| compound | symmetry | system | method | remark | result |
|---|---|---|---|---|---|
| WMoN2 | P-3m1 | +1.5% uniaxial strain along [0001] | rSCAN | - | density of states within about 0.2 eV of the Fermi level 0.447 states/eV per atom; mean Fermi velocity 7.403 10⁵ m/s |
| La₂FeAlO₆ | Pmmm, no. 47 | - | r2SCAN+rVV10 | - | density of states within about 0.2 eV of the Fermi level 0.110 states/eV per atom; spin polarisation near the Fermi level -26.54 % |
| ZrWSe₃Te | P3m1, no. 156 | - | r2SCAN+rVV10 | - | density of states within about 0.2 eV of the Fermi level 0.360 states/eV per atom |
| FeOsBi2I2 | P2/m | +3% biaxial strain in the (100) plane | DFT-PBEsol | doubtful | density of states within about 0.2 eV of the Fermi level 0.729 states/eV per atom; spin polarisation near the Fermi level -2.51 %; largest spin moment on one atom 1.233 μB; energy relative to the unstrained cell 14.70 meV/atom |
| RuSi | P6₃/mmc, no. 194 | at 4.5 GPa | DFT-PBE | - | density of states within about 0.2 eV of the Fermi level 0.518 states/eV per atom; enthalpy relative to the P213 structure 269.4 meV/atom |
| Ru2N | R-3m | - | DFT-PBEsol | - | density of states within about 0.2 eV of the Fermi level 1.061 states/eV per atom; mean Fermi velocity 4.342 10⁵ m/s |
| La₂CoHfO₆ | P4/mmm, no. 123 | - | vdW-DF | - | density of states within about 0.2 eV of the Fermi level 0.136 states/eV per atom; spin polarisation near the Fermi level 22.00 % |
| CaPt5 | P6/mmm | - | AM05 | - | density of states within about 0.2 eV of the Fermi level 0.579 states/eV per atom |